Calculated properties

Within PET-OMAD-S (machine-learned potential), rhombohedral Ge₃Si₃N₈ in R3 (ε_[0001] = -0.75%, uniaxial) is found to have an energy relative to the unstrained cell of 0.732 meV/atom and a uniaxial stress, positive in tension of -3.102 GPa. Within SevenNet-0 (machine-learned potential), cubic WS₃ in Pm3̄m (biaxial ε∥ = +1.5%, (001) plane) is found to have an energy relative to the unstrained cell of 8.064 meV/atom and a mean in-plane stress, positive in tension of 3.237 GPa. Within MACE-MPA-0 (machine-learned potential), tetragonal Sr₂MnCoO₆ in P4/mmm (biaxial ε∥ = -0.8%, (100) plane) is found to have an energy relative to the unstrained cell of 0.776 meV/atom and a mean in-plane stress, positive in tension of -1.327 GPa. Within SevenNet-0+D3(BJ) (machine-learned potential), WSSe in P-6m2 (-3% biaxial strain in the (0001) plane, other dimensions held) is found to have an energy relative to the unstrained cell of 28.15 meV/atom and a mean in-plane stress, positive in tension of -8.319 GPa. rhombohedral Al₂PAs in R3̄m (biaxial ε∥ = +2%, (0001) plane) was studied in GFN1-xTB (tight binding), where its energy relative to the unstrained cell equals 5.534 meV/atom and its mean in-plane stress, positive in tension equals 2.607 GPa. Within rigid-ion Morse (force field), orthorhombic MgZn₂O₃ in Cmc2₁ (biaxial ε∥ = -3%, (001) plane) is found to have an energy relative to the unstrained cell of 12.55 meV/atom and a mean in-plane stress, positive in tension of -5.950 GPa. Within r2SCAN+D4, orthorhombic HInO₂ in Pmn2₁ (biaxial ε∥ = -2.4%, (001) plane) is found to have an energy relative to the unstrained cell of 9.703 meV/atom and a mean in-plane stress, positive in tension of -6.300 GPa. Within LDA, tetragonal BaCaTi₂O₆ in P4/mmm (biaxial ε∥ = +2.4%, (110) plane) is found to have an energy relative to the unstrained cell of 15.52 meV/atom and a mean in-plane stress, positive in tension of 8.702 GPa.